* NaLi₃B₂F₁₀ (space group C2/m): r²SCAN theoretical Eg 8.30 eV
* RhCu (space group R-3m): GGA-PBEsol theoretical Eg 0.00 eV
* HfSi (space group Cmcm): SOGGA theoretical Eg 0.00 eV
* In₂Al₅As₆Sb (space group R3m), -0.75% (0001) biaxial strain: vdW-DF3-opt2 theoretical Eg 0.00 eV